| Formula | Space group | Functional | Remark | Formation energy [eV per atom] |
|---|---|---|---|---|
| Zr3Se2SH3Cl3 | Cm, monoclinic | DFT-LDA | doubtful: it includes the strain energy of another functional's geometry | -1.48 |
| AuNa4Cl3 | Pm-3m, cubic | r2SCAN meta-GGA | - | -1.57 |